Simulation summary

Formula  Space group  Functional  Remark  AlN–ScN mixing energy (P63mc endmembers as reference) [meV/atom]
ScAl5N6  P31m, #157  DFT (LDA)  doubtful: the cell and its end members may not have kept one structure  61.81